Formula, Symmetry, System, Theory, Remark, Result
Ru2RhCo4Ni, P4/mmm, -, PBEsol+DMFT, -, largest lasting magnetic moment of any d shell in the paramagnetic regime 0.472 Bohr magnetons; largest instantaneous d-electron local moment 1.577 Bohr magnetons; mass enhancement factor 1.643
Fe4CoPt3B4, Amm2, -, PBEsol+DMFT, -, largest lasting magnetic moment of any d shell in the paramagnetic regime 2.265 Bohr magnetons; largest instantaneous d-electron local moment 2.591 Bohr magnetons
TiFe2Ga, Fm-3m, "biaxial ε_∥ = -1.5%, (001) plane", PBEsol+DMFT, -, largest lasting magnetic moment of any d shell in the paramagnetic regime 0.459 Bohr magnetons; largest instantaneous d-electron local moment 1.756 Bohr magnetons; mass enhancement factor 1.581
La2Nb2O7, C2/m, -, PBEsol+DMFT, -, largest lasting magnetic moment of any d shell in the paramagnetic regime 0.607 Bohr magnetons; largest instantaneous d-electron local moment 1.510 Bohr magnetons
Mn2Rh3As, P-3m1, in the unit cell of Mn2Rh3Sb, PBEsol+DMFT, -, largest lasting magnetic moment of any d shell in the paramagnetic regime 3.995 Bohr magnetons; largest instantaneous d-electron local moment 4.086 Bohr magnetons
MoInOF2, P4/mmm, -, PBEsol+DMFT, -, largest lasting magnetic moment of any d shell in the paramagnetic regime 1.481 Bohr magnetons; largest instantaneous d-electron local moment 2.030 Bohr magnetons; mass enhancement factor 3.104
Na2TlFeO4, P2/m, -, PBEsol+DMFT, -, largest lasting magnetic moment of any d shell in the paramagnetic regime 4.747 Bohr magnetons; largest instantaneous d-electron local moment 4.770 Bohr magnetons
FeCo9Pt2, P3m1, +1% biaxial strain in the (11-20) plane, PBEsol+DMFT, -, largest lasting magnetic moment of any d shell in the paramagnetic regime 2.113 Bohr magnetons; largest instantaneous d-electron local moment 2.549 Bohr magnetons
TaNbW2, Fm-3m, -, PBEsol+DMFT, -, largest lasting magnetic moment of any d shell in the paramagnetic regime 0.046 Bohr magnetons; largest instantaneous d-electron local moment 1.701 Bohr magnetons; mass enhancement factor 1.016
PdO2F2, P-1, P = 2 GPa, PBEsol+DMFT, -, largest lasting magnetic moment of any d shell in the paramagnetic regime 0.030 Bohr magnetons; largest instantaneous d-electron local moment 1.144 Bohr magnetons
MgLa2CoCd, P4/mmm, -, PBEsol+DMFT, -, largest lasting magnetic moment of any d shell in the paramagnetic regime 0.088 Bohr magnetons; largest instantaneous d-electron local moment 1.346 Bohr magnetons; mass enhancement factor 1.063
V3Se4, P-1, +0.75% uniaxial deformation along [001], PBEsol+DMFT, -, largest lasting magnetic moment of any d shell in the paramagnetic regime 2.137 Bohr magnetons; largest instantaneous d-electron local moment 2.568 Bohr magnetons
K2MnGeF6, R-3, "biaxial ε_∥ = +2%, (0001) plane", PBEsol+DMFT, -, largest lasting magnetic moment of any d shell in the paramagnetic regime 4.911 Bohr magnetons; largest instantaneous d-electron local moment 4.920 Bohr magnetons
Ti3Co5Al2, P4/mmm, "+2.4% biaxial strain in (001), no Poisson relaxation", PBEsol+DMFT, -, largest lasting magnetic moment of any d shell in the paramagnetic regime 0.560 Bohr magnetons; largest instantaneous d-electron local moment 1.605 Bohr magnetons; mass enhancement factor 1.622
RhCo3N, Pm-3m, -, PBEsol+DMFT, -, largest lasting magnetic moment of any d shell in the paramagnetic regime 0.749 Bohr magnetons; largest instantaneous d-electron local moment 1.620 Bohr magnetons; mass enhancement factor 2.104
Mo2V2STe7, P3m1, +0.5% uniaxial deformation along [0001], PBEsol+DMFT, -, largest lasting magnetic moment of any d shell in the paramagnetic regime 0.749 Bohr magnetons; largest instantaneous d-electron local moment 2.005 Bohr magnetons; mass enhancement factor 1.636
Ti2SiPTe2, P-4m2, -, PBEsol+DMFT, -, largest lasting magnetic moment of any d shell in the paramagnetic regime 0.094 Bohr magnetons; largest instantaneous d-electron local moment 1.611 Bohr magnetons; mass enhancement factor 1.126
Co2FeNi3, P4/mmm, -, PBEsol+DMFT, -, largest lasting magnetic moment of any d shell in the paramagnetic regime 2.102 Bohr magnetons; largest instantaneous d-electron local moment 2.531 Bohr magnetons
Ti4CrC2N3, R3m, -, PBEsol+DMFT, -, largest lasting magnetic moment of any d shell in the paramagnetic regime 1.872 Bohr magnetons; largest instantaneous d-electron local moment 2.429 Bohr magnetons
LuCr2Ga2, I4/mmm, -, PBEsol+DMFT, -, largest lasting magnetic moment of any d shell in the paramagnetic regime 0.735 Bohr magnetons; largest instantaneous d-electron local moment 2.246 Bohr magnetons; mass enhancement factor 1.647
Co2Pd3Pt3, Fmmm, -, PBEsol+DMFT, not the ground state, largest lasting magnetic moment of any d shell in the paramagnetic regime 1.829 Bohr magnetons; largest instantaneous d-electron local moment 1.996 Bohr magnetons
LuNi6Se8, Fm-3m, -, PBEsol+DMFT, -, largest lasting magnetic moment of any d shell in the paramagnetic regime 0.252 Bohr magnetons; largest instantaneous d-electron local moment 1.007 Bohr magnetons; mass enhancement factor 1.305
InSnCrCl6, P3, -, PBEsol+DMFT, -, largest lasting magnetic moment of any d shell in the paramagnetic regime 3.058 Bohr magnetons; largest instantaneous d-electron local moment 3.212 Bohr magnetons
NbFe2Au8, C2/m, -, PBEsol+DMFT, -, largest lasting magnetic moment of any d shell in the paramagnetic regime 2.698 Bohr magnetons; largest instantaneous d-electron local moment 2.827 Bohr magnetons
Ca2MnO3, Immm, "+3.6% uniaxial strain along [010], other dimensions held", PBEsol+DMFT, -, largest lasting magnetic moment of any d shell in the paramagnetic regime 4.868 Bohr magnetons; largest instantaneous d-electron local moment 4.881 Bohr magnetons
TiCoCu, I4mm, "biaxial ε_∥ = +2.4%, (001) plane", PBEsol+DMFT, -, largest lasting magnetic moment of any d shell in the paramagnetic regime 0.402 Bohr magnetons; largest instantaneous d-electron local moment 1.620 Bohr magnetons; mass enhancement factor 1.538
NiAlF6, R-3, -, PBEsol+DMFT, -, largest lasting magnetic moment of any d shell in the paramagnetic regime 2.818 Bohr magnetons; largest instantaneous d-electron local moment 2.846 Bohr magnetons
FePt5, C2/m, -, PBEsol+DMFT, -, largest lasting magnetic moment of any d shell in the paramagnetic regime 2.843 Bohr magnetons; largest instantaneous d-electron local moment 2.991 Bohr magnetons
TaCo4Cu, F-43m, "biaxial ε_∥ = +1.5%, (001) plane", PBEsol+DMFT, -, largest lasting magnetic moment of any d shell in the paramagnetic regime 0.379 Bohr magnetons; largest instantaneous d-electron local moment 1.476 Bohr magnetons; mass enhancement factor 1.649
Ni3C, P6322, +0.75% biaxial strain in the (10-10) plane, PBEsol+DMFT, -, largest lasting magnetic moment of any d shell in the paramagnetic regime 0.066 Bohr magnetons; largest instantaneous d-electron local moment 1.055 Bohr magnetons; mass enhancement factor 1.375
TiV2CrC4, R3m, in the unit cell of ZrV2CrC4, PBEsol+DMFT, -, largest lasting magnetic moment of any d shell in the paramagnetic regime 0.835 Bohr magnetons; largest instantaneous d-electron local moment 2.068 Bohr magnetons; mass enhancement factor 1.551
Fe5Zn, Cmmm, -, PBEsol+DMFT, -, largest lasting magnetic moment of any d shell in the paramagnetic regime 2.001 Bohr magnetons; largest instantaneous d-electron local moment 2.425 Bohr magnetons